Computed values

formula, system, functional, remark, result
gas-phase reaction Y(SiMe3)3 → Y(SiMe3)2 + SiMe3, -, a collision-limit estimate on ωB97M-V//PBE0-D3(BJ), not checked against measurements, log10 of an upper bound on the high-pressure rate constant in s⁻¹ (200 °C) -5.7; log10 of an upper bound on the high-pressure rate constant in s⁻¹ (300 °C) -1.2; log10 of an upper bound on the high-pressure rate constant in s⁻¹ (400 °C) 1.9
gas-phase reaction HfCpF3 → HfCpF2 + F, -, a collision-limit estimate on r2SCAN-D4//PBE0-D3(BJ), not checked against measurements, log10 of an upper bound on the high-pressure rate constant in s⁻¹ (200 °C) -52.9; log10 of an upper bound on the high-pressure rate constant in s⁻¹ (300 °C) -40.5; log10 of an upper bound on the high-pressure rate constant in s⁻¹ (400 °C) -31.7
gas-phase reaction BH2(OEt) → BH(OEt) + H, -, a collision-limit estimate on ωB97M-V//PBE0-D3(BJ), not checked against measurements, log10 of an upper bound on the high-pressure rate constant in s⁻¹ (200 °C) -31.6; log10 of an upper bound on the high-pressure rate constant in s⁻¹ (300 °C) -23.2; log10 of an upper bound on the high-pressure rate constant in s⁻¹ (400 °C) -17.2
gas-phase reaction Ta(NH2)5 → Ta(NH2)4 + NH2, -, a collision-limit estimate on CCSD(T)//PBE0-D3(BJ), not checked against measurements, log10 of an upper bound on the high-pressure rate constant in s⁻¹ (200 °C) -20.4; log10 of an upper bound on the high-pressure rate constant in s⁻¹ (300 °C) -13.7; log10 of an upper bound on the high-pressure rate constant in s⁻¹ (400 °C) -9.0
the gas-phase reaction GaEt3(SMe2) → GaEt3 + Me2S, -, a collision-limit estimate on ωB97M-V//PBE0-D3(BJ), not checked against measurements; at the collision or kT/h limit, log10 of an upper bound on the high-pressure rate constant in s⁻¹ (300 °C) 13.1
gas-phase reaction Al(EtCp)3 → Al(EtCp)2 + EtCp, -, a collision-limit estimate on ωB97M-V//PBE0-D3(BJ), not checked against measurements, log10 of an upper bound on the high-pressure rate constant in s⁻¹ (200 °C) -9.3; log10 of an upper bound on the high-pressure rate constant in s⁻¹ (300 °C) -4.0; log10 of an upper bound on the high-pressure rate constant in s⁻¹ (400 °C) -0.2
gas-phase reaction In(OH)2 → In(OH) + OH, -, a collision-limit estimate on CCSD(T)//PBE0-D3(BJ), not checked against measurements, log10 of an upper bound on the high-pressure rate constant in s⁻¹ (200 °C) -0.9; log10 of an upper bound on the high-pressure rate constant in s⁻¹ (300 °C) 2.2; log10 of an upper bound on the high-pressure rate constant in s⁻¹ (400 °C) 4.3
gas-phase reaction PMe2(NH2) → PMe2 + NH2, -, a collision-limit estimate on ωB97M(2)//PBE0-D3(BJ), not checked against measurements, log10 of an upper bound on the high-pressure rate constant in s⁻¹ (200 °C) -19.9; log10 of an upper bound on the high-pressure rate constant in s⁻¹ (300 °C) -13.2; log10 of an upper bound on the high-pressure rate constant in s⁻¹ (400 °C) -8.6
gas-phase reaction Al(Me-amd)3 → Al(Me-amd)2 + Me-amd, "Me-amd: N,N'-dimethylacetamidinato", a collision-limit estimate on r2SCAN-D4//PBE0-D3(BJ), not checked against measurements, log10 of an upper bound on the high-pressure rate constant in s⁻¹ (200 °C) -27.2; log10 of an upper bound on the high-pressure rate constant in s⁻¹ (300 °C) -18.8; log10 of an upper bound on the high-pressure rate constant in s⁻¹ (400 °C) -13.0
gas-phase reaction VOCl3 → VCl3 + O, -, a collision-limit estimate on CCSD(T)//PBE0-D3(BJ), not checked against measurements; the program warned about an electronic state, log10 of an upper bound on the high-pressure rate constant in s⁻¹ (200 °C) -44.8; log10 of an upper bound on the high-pressure rate constant in s⁻¹ (300 °C) -33.8; log10 of an upper bound on the high-pressure rate constant in s⁻¹ (400 °C) -26.1
gas-phase reaction MoO2Cl2 → MoO2Cl + Cl, -, a collision-limit estimate on PBE0-D3(BJ), not checked against measurements, log10 of an upper bound on the high-pressure rate constant in s⁻¹ (200 °C) -27.9; log10 of an upper bound on the high-pressure rate constant in s⁻¹ (300 °C) -20.0; log10 of an upper bound on the high-pressure rate constant in s⁻¹ (400 °C) -14.5
the gas-phase reaction Rh(Me-amd)(cod) → Rh(cod) + Me-amd, "Me-amd: N,N'-dimethylacetamidinato, cod: 1,5-cyclooctadiene", a collision-limit estimate on ωB97M(2)//PBE0-D3(BJ), not checked against measurements; far from the other functionals, log10 of an upper bound on the high-pressure rate constant in s⁻¹ (200 °C) -24.3; log10 of an upper bound on the high-pressure rate constant in s⁻¹ (300 °C) -16.5; log10 of an upper bound on the high-pressure rate constant in s⁻¹ (400 °C) -10.9